According to r²SCAN, the V-Ru-Zn compound V4Ru5Zn in No. 123 has a B0 of 244 GPa.

According to r²SCAN, TiCrAs2 (titanium chromium arsenide) in No. 164 has a B0 of 107 GPa.

According to r²SCAN, Ca5Pd2Sb (calcium palladium antimonide) in No. 140 has a B0 of 40 GPa.

According to DFT-LDA, Ti4TaN4 (titanium tantalum nitride) in No. 87 has a B0 of 288 GPa.

According to r²SCAN, LiIrAl2 in Fm-3m has a B0 of 148 GPa.

According to r²SCAN, the Zr-Cd-In compound Zr2Cd3In3 in No. 47 has a B0 of 89 GPa.

At the r²SCAN level, the Ca-Ru-Zn compound Ca2RuZn3 in No. 166 shows a B0 of 77 GPa.

According to r²SCAN, the Pr-Pd-In compound PrPdIn5 in No. 123 has a B0 of 67 GPa.

According to r²SCAN+rVV10, Hf9Re4O3 in P63/mmc has a B0 of 204 GPa.

According to r²SCAN, Ca2Nd2NiMnO8 in No. 4 has a B0 of 147 GPa.

At the r²SCAN level, Rb2Cr2O7 (rubidium chromium oxide) in No. 2 shows a B0 of 15 GPa.

At the r²SCAN+rVV10 level, SrCuBi in P63/mmc shows a B0 of 49 GPa.

According to r²SCAN+rVV10, CuCd2GaTe4 in I-4 has a B0 of 49 GPa.

At the r²SCAN level, Sr2As in I4/mmm shows a B0 of 33 GPa.

According to r²SCAN+rVV10, Te2O3F2 in No. 2 has a B0 of 34 GPa.

At the GGA-PBEsol level, CsCl-type LiPd in Pm-3m shows a B0 of 86 GPa.